Calculated properties

formula & symmetry & case & theory & E_vac − E_VBM [eV] \\
\hline
europium perchlorate(112̄0) & P6₃/m & O-terminated, with 2 O, a half-occupied layer of Cl₂O₂, 2 O, Cl, 2 O and Cl beneath, from the bulk band edges & hybrid DFT (HSE06) & 10.6 \\
NaCuZr₂F₁₁(011) & P1̄ & terminated by a half-occupied layer of F, with 2 F beneath, from the bulk band edges & DFT (r2SCAN) & 7.8 \\
NaAlP₂S₆(110) & Fdd2 & terminated by 2 S (out of 6 S), with 4 S (out of 6 S) and P beneath, from the bulk band edges & hybrid DFT (HSE06) & 7.3 \\
Li2TiF6 & P42/mnm & (001) surface, ending in LiF2 over TiF2, from the bulk band edges & DFT (r2SCAN) & 8.8 \\
K₃Zr(SO₄)F₅·H₂O(010) & P2₁/c & terminated by O (out of SO₂), with H, O, SO (out of SO₂), H, O, O, 2 K, F, K, ZrF₂, F, F, F, F, ZrF₂, K, F, 2 K, O, O, H and SO₂ beneath, from the bulk band edges & DFT (r2SCAN) & 7.6 \\
KAlH₄P₄O₁₄(1̄22) & P1̄ & terminated by H (out of HPO), with HO₂ (out of HPO₆), HPO, PO₄ (out of HPO₆), KAl, HPO₆, PO (out of HPO) and HPO beneath, from the bulk band edges & r²SCAN+rVV10 & 7.1 \\
cobalt antimony sulfide(010) & Pbca & Sb-terminated, with Co beneath, from the bulk band edges & hybrid DFT (HSE06) & 5.5 \\
CdZn₃Te₄(100) & P4̄3m & terminated by a half-occupied layer of Zn, with 2 Te beneath, from the bulk band edges & r²SCAN+rVV10 & 5.2 \\
Ba₂ScGaO₅(011) & Imma & terminated by a half-occupied layer of Sc, with O beneath, from the bulk band edges & DFT (r2SCAN) & 3.7 \\
CaSn₂F₆(010) & P1̄ & F-terminated, with SnF beneath, from the bulk band edges & r²SCAN+rVV10 & 6.2 \\
patronite vanadium tetrasulfide(111̄) & C2/c & terminated by 2 S, with S beneath, from the bulk band edges & hybrid DFT (HSE06) & 6.0 \\
Sr₃Al₂P₄(101) & C2/c & Al-terminated, with P beneath, from the bulk band edges & DFT (r2SCAN) & 3.8 \\